First-principles data

crystal  functional  remark  hopping activation energy on the upper side of the step, on the terrace [eV]  edge-diffusion activation barrier at the lower step edge (hop mechanism) [eV]  step-down diffusion barrier via the hopping mechanism, relative to the upper-edge site [eV]  Schwoebel barrier for hopping over the step edge (descent saddle less terrace saddle) [eV]  step-edge exchange barrier for downward transport, referenced to the adatom at the upper edge [eV]  additional step-edge barrier for exchange descent, taken as descent saddle energy minus terrace saddle energy [eV]
lone Mg adatom at a step of Cu(100) whose edge runs along a close-packed row  r²SCAN+rVV10  this method missed its lab check on barriers  0.302  0.205  0.546  0.389  0.637  0.481
lone Zn adatom at a step of Ni(100) whose edge runs along a close-packed row  RPBE  the same calculation in r2SCAN+rVV10 missed its lab check on barriers  0.376  0.260  0.469  0.129  0.897  0.557